crystal; system; theory; remark; result
gas-phase reaction HfCp2Cl2 + Si(OH)2(OSiH3)2 → Hf(OSi(OH)(OSiH3)2)CpCl2 + CpH; "second reactant: a molecular model of a geminal silanol; surface modeled: silica"; r2SCAN-D4//ωB97X-D3(BJ); not checked against measurements; ΔH‡(298 K) relative to separated reactants on the singlet surface 21.7 kJ mol⁻¹
gas-phase reaction SiMe3(NMe2) → SiHMe3 + MeN=CH2; -; PBE0-D3(BJ); not checked against measurements; "single-step enthalpy barrier at 298 K 329.7 kJ mol⁻¹; ΔS‡ (298 K, 1 bar), one step -9 J/(mol K)"
gas-phase reaction SnMe4 + H2O → SnMe3(OH) + CH4; -; ωB97M-V//PBE0-D3(BJ); "not checked against measurements; the barrier from the reactants' complex may be much higher"; "Δ‡H (one step, 298 K, from separated reactants) 140.1 kJ mol⁻¹; single-step Gibbs energy of the transition state relative to separated reactants at 298 K and 1 bar 180 kJ mol⁻¹; single-step Gibbs energy of the transition state relative to separated reactants at 500 K and 1 bar 206 kJ mol⁻¹; single-step Gibbs energy of the transition state relative to separated reactants at 700 K and 1 bar 231 kJ mol⁻¹"
gas-phase reaction GaH2(OSiMe3) → GaH + SiMe3(OH); -; ωB97M(2)//PBE0-D3(BJ); not checked against measurements; single-step enthalpy barrier at 298 K 243.3 kJ mol⁻¹
gas-phase reaction MoCl4 + SiH4 → MoHCl3 + SiH3Cl; -; CCSD(T)//PBE0-D3(BJ); "not checked against measurements; oxidative addition wasn't searched"; Δ‡H (one step, 298 K, from separated reactants) 95.4 kJ mol⁻¹
the gas-phase reaction PH2Cl → PH + HCl; -; ωB97M(2)//ωB97M-V; "not checked against measurements; the products need a change of spin"; single-step enthalpy barrier at 298 K 288.4 kJ mol⁻¹
the gas-phase reaction BMe2(NHiPr) → BMe2(NH2) + propene; -; CCSD(T)//PBE0-D3(BJ); not checked against measurements; single-step enthalpy barrier at 298 K 354.8 kJ mol⁻¹
the gas-phase reaction WOF4 + H2 → W(O)HF3 + HF; -; PBE0-D3(BJ); not checked against measurements; "Δ‡H (one step, 298 K, from separated reactants) 154.6 kJ mol⁻¹; ΔS‡ (298 K, 1 bar), one step, relative to separated reactants -110 J/(mol K)"
the gas-phase oxidative addition RhCl(PF3) + NH3 → RhH(NH2)Cl(PF3); -; PW6B95-D3(BJ)//ωB97X-D3(BJ); the same calculation in ωB97M-V missed its lab check on activation energies; 298 K activation enthalpy for the triplet channel measured from the separated-reactant asymptote 99.8 kJ mol⁻¹
gas-phase reaction SiI3N(CH3)2 → CH3NCH2 + SiHI3; -; CCSD(T)//PBE0-D3(BJ); the same calculation in ωB97M-V missed its lab check on main-group barriers; single-step activation enthalpy at 298 K 298.1 kJ mol⁻¹
the gas-phase reaction GaMe2(StBu) → GaMe2(SH) + Me2C=CH2; -; r2SCAN-D4//PBE0-D3(BJ); not checked against measurements; single-step enthalpy barrier at 298 K 203.7 kJ mol⁻¹
gas-phase silylation CoCp2 + SiH4 → Co(SiH3)Cp + CpH; -; r2SCAN-D4//ωB97X-D3(BJ); "not checked against measurements; the saddle lies below the separated products; part of the path wasn't followed, so the barrier may be higher"; H(TS) − H(separated reactants) at 298 K on the doublet (S = 1/2) surface 91.6 kJ mol⁻¹
gas-phase reaction SiF(CH3)3 → Si(CH2)(CH3)2 + HF; -; RPBE//PBE0-D3(BJ); "the same calculation in ωB97M-V missed its lab check on main-group barriers; the saddle lies below the separated products"; single-step activation enthalpy at 298 K 307.5 kJ mol⁻¹
the gas-phase reaction Hf(CH3O)3Cp + HOSiH2OSiH2OH → Hf(OSiH2OSiH2OH)(CH3O)3 + CpH; "second reactant: a molecular model of a pair of neighbouring silanols; surface modeled: silica"; PBE0-D3(BJ)//ωB97X-D3(BJ); "not checked against measurements; a proton relay through the neighboring OH wasn't searched, and can be far lower; another of the model's groups binds in the highest saddle, which may lie too low"; ΔH‡(298 K) relative to separated reactants on the singlet surface -12.4 kJ mol⁻¹
gas-phase reaction SnI4 + H2O → SnI3(OH) + HI; -; CCSD(T)//PBE0-D3(BJ); "not checked against measurements; the barrier from the reactants' complex may be much higher"; Δ‡H (one step, 298 K, from separated reactants) 92.1 kJ mol⁻¹
gas-phase reaction WCl5 + C6H5OH → W(OC6H5)Cl4 + HCl; "second reactant: a molecular model of a phenolic hydroxyl; surface modeled: an oxidised carbon mask, or a resist"; r2SCAN-D4//ωB97X-D3(BJ); "not checked against measurements; strong spin-orbit coupling is left out"; H(TS) − H(separated reactants) at 298 K on the doublet (S = 1/2) surface -6.0 kJ mol⁻¹
gas-phase reaction Si(CH3)3(OH) → Si(CH3)2(O) + CH4; -; r2SCAN-D4//PBE0-D3(BJ); the same calculation in ωB97M-V missed its lab check on main-group barriers; single-step activation enthalpy at 298 K 243.6 kJ mol⁻¹
the gas-phase reaction Ru(chd)(CO)2 + C6H5OH → RuH(OC6H5)(chd)(CO)2; "second reactant: a molecular model of a phenolic hydroxyl; surface modeled: an oxidised carbon mask, or a resist; chd: 1,3-cyclohexadiene"; PBE0-D3(BJ)//ωB97X-D3(BJ); not checked against measurements; ΔH‡(298 K) relative to separated reactants on the singlet surface 79.3 kJ mol⁻¹
vapor-phase conversion of RhCl(CO)2 into RhH(NH2)Cl(CO)2 via NH3 oxidative addition; -; PW6B95-D3(BJ)//ωB97X-D3(BJ); the same calculation in ωB97M-V missed its lab check on activation energies; ΔH‡(298 K) relative to separated reactants on the singlet surface 60.9 kJ mol⁻¹
gas-phase reaction IrO2 → Ir + O2; -; CCSD(T)//PBE0-D3(BJ); "the same calculation in ωB97M-V missed its lab check on main-group barriers; the saddle lies below the separated products; a large T1 diagnostic; the program warned about an electronic state"; single-step activation enthalpy at 298 K 461.8 kJ mol⁻¹
reaction Ir(acac) + SiH2Cl2 → Ir(SiH2Cl)(acac)Cl in the gas phase; acac: acetylacetonate; PW6B95-D3(BJ)//ωB97X-D3(BJ); the same calculation in ωB97M-V missed its lab check on activation energies; ΔH‡(298 K) relative to separated reactants on the singlet surface -92.0 kJ mol⁻¹
the gas-phase reaction Sc(MeCp)3 → Sc(cyclo[C(CH2)CHCHCHCH])(MeCp) + MeCpH; MeCpH: 1-methylcyclopentadiene; ωB97M-V//PBE0-D3(BJ); "this method missed its lab check on main-group barriers; the saddle lies below the separated products; a bond opens before this saddle, over an unknown barrier"; single-step activation enthalpy at 298 K 187.7 kJ mol⁻¹
gas-phase reaction SiI3OCH3 → SiHI3 + HCHO; -; PBE0-D3(BJ); the same calculation in ωB97M-V missed its lab check on main-group barriers; "single-step activation enthalpy at 298 K 310.1 kJ mol⁻¹; entropy of activation at 298 K and 1 bar for a single step -9 J/(mol K)"
gas-phase reaction Rh(C5Me5)(CO)2 + NH3 → Rh(NH2)(CO)2 + C5Me5H; -; PBE0-D3(BJ); "not checked against measurements; the saddle lies below the separated products; the barrier from the reactants' complex may be much higher"; "Δ‡H (one step, 298 K, from separated reactants) 135.2 kJ mol⁻¹; ΔS‡ (298 K, 1 bar), one step, relative to separated reactants -157 J/(mol K)"